Task: estimate the rev-vdW-DF2 result for atomic O adsorbed on Rh(111) precovered with 9.9 CO per nm² (1.01 nm² cell).
Answer: shortest bond from adsorbate O to surface Rh 2.00 Å